DFT results

Task: estimate the r2SCAN ΔSCF on r2SCAN+rVV10 geometries result for a surface Rh atom (bonded to 9 Rh, and to Cl of the adsorbate; 0.1 Å above the adsorbate-free surface's top heavy atom; one of 3 alike) beside intact adsorbed BCl3 on bare Rh(111) (coverage 1.01 per nm²) (remark: its lab check passed, but had no case like this; at best metastable, as a reacted form is lower).
Answer: rhodium 3d5/2 electron binding energy below the Fermi level after calibration against a single experimental peak 306.86 eV, ΔBE(Rh 3d5/2) vs. the substrate peak -0.36 eV, Rh 3d5/2 initial-state shift vs. the substrate line -0.43 eV and final-state term of ΔE_B(Rh 3d5/2) relative to the substrate peak 0.07 eV